{"compound": "niobium diselenide", "space_group": "P63/mmc", "system": "Li substitutional on Nb (site 1 of 2), 1/12 substitution", "method": "HISS", "density of states within about 0.4 eV of the Fermi level [states/eV per atom]": 0.501}
{"compound": "Zr8CrFe2Pt", "space_group": "C222", "method": "DFT-PBEsol", "density of states within about 0.4 eV of the Fermi level [states/eV per atom]": 1.251, "spin polarisation near the Fermi level [%]": -0.99, "energy of mixing from Zr8Fe3Pt and Zr8Cr3Pt in the C222 structure [meV/atom]": 6.604}
{"compound": "RhPtPd4(001) slab", "space_group": "C2/m", "system": "slab thickness = 4.2 Å", "method": "PBEsol+DMFT", "calculated band gap [eV]": 0.0}
{"compound": "Fe2GeO5", "space_group": "Cmcm", "system": "(001) surface, 14.2 Å film", "method": "HSE12s", "electron affinity [eV]": 6.1}
{"compound": "Nb6Mo(100) slab", "space_group": "C2/m", "system": "slab thickness = 15.3 Å", "method": "DFT-PBEsol", "work function [eV]": 4.0}
{"compound": "ordered In0.8Ga0.2P0.8As0.2(100) slab", "space_group": "I-4m2", "system": "slab thickness = 8.2 Å", "method": "HISS+SOC", "ionization potential [eV]": 5.8}
{"compound": "PdCoNiAuIn6", "space_group": "Pm", "method": "DFT-r2SCAN", "mean distance from Ni to its 11 nearest neighbours [Å]": 2.827, "mean distance from Co to its 11 nearest neighbours [Å]": 2.832}
{"compound": "Y2Sc2O", "space_group": "P4/mmm", "system": "neutral Sc vacancy (14-fold site), periodic cell with 30 atoms", "method": "DFT-PBEsol", "density of states within about 0.4 eV of the Fermi level [states/eV per atom]": 1.176}
{"compound": "V2MoAu", "space_group": "P4/nmm", "system": "(101) surface, 9.0 Å film", "method": "DFT-HSE06", "work function [eV]": 4.0}
{"compound": "InAlAs2", "space_group": "Amm2", "system": "S substituting for As (next to 1 As), 1 in 18", "method": "DFT-r2SCAN", "density of states within about 0.4 eV of the Fermi level [states/eV per atom]": 0.316}
{"compound": "Cd2Zn2Hg2S3Se3", "space_group": "Cm", "method": "Stillinger-Weber (force field)", "bulk modulus [GPa]": 63}
{"compound": "ordered ScHf0.5Zr2Ti0.5", "space_group": "P4/mmm", "system": "neutral O in an interstitial position, periodic cell with 32 atoms", "method": "DFT-r2SCAN", "density of states within about 0.4 eV of the Fermi level [states/eV per atom]": 1.271}